r2SCAN+rVV10 predicts that Ca2CoCuO4 [Cmmm] (remark: doubtful) has a maximum atom-resolved spin moment of 2.411 Bohr magnetons.
PBEsol predicts that Ca₃FeO [Pm3̄m, cubic] has an incompressibility of 49 GPa.
SevenNet-l3i5 (machine-learned potential) gives the arsenopyrite-type FeAsTe (0 1 0) surface (9.1-Å-thick slab) an E_surf of 0.78 J/m^2.
PBEsol gives nickel substituting for indium in TiAl3-type Pd₃In [I4/mmm, tetragonal] (1 in every 8 substituted) (remark: doubtful) a ΔE_sub of 2.40 eV.
PBEsol predicts that the LaHg₂ (112̄0) surface [P6/mmm, hexagonal] (5.0-Å-thick slab) has a vacuum work function of 3.76 eV.
r2SCAN gives titanium substituting for yttrium in YFeAl₄ [Pmma, orthorhombic] (1 in every 4 substituted) a unit-cell edge length a of 7.543 Å, a length of lattice vector b of 3.975 Å, a c of 6.594 Å, a mean dopant–neighbour distance over the 13 closest atoms of 3.062 Å and a relative change in volume per atom of -2.839 %.
r2SCAN predicts that boron substituting for carbon in Zr₄SiC₂ [Cmcm, orthorhombic] (1 in every 8 substituted) has a ΔE_sub of 1.01 eV.
MS-PBEl predicts that neutral antimony on the palladium site (site 1 of 4) in Cr₂Pd₉Sb [P4/mmm, tetragonal] (supercell size: 24 atoms) has a DOS within ~0.4 eV of EF of 0.901 states/eV per atom, a spin polarization near the Fermi level of 37.23 % and a maximum atom-resolved spin moment of 3.340 Bohr magnetons.
PBEsol gives YRhP [I4₁md, tetragonal] a computed electronic band gap of 0.00 eV.
LDA predicts that neutral selenium on the tellurium site (3-fold site) in Te₂Se [R3m, rhombohedral] (48-atom supercell, Te-rich conditions) (remark: doubtful: it includes the strain energy of another functional's geometry) has a defect formation energy of -0.16 eV.
rVV10 predicts that a sheet of Sb2S3 [P21/m] (1 layer) has a CBM depth below vacuum of 4.31 eV.
PBEsol predicts that lead substituting for silver (site 2 of 2) in Ba₂Ag₂Se₃ [P1̄, triclinic] (1 in every 8 substituted) has a total spin magnetic moment of the cell of 0.999 Bohr magnetons and a maximum atom-resolved spin moment of 0.180 Bohr magnetons.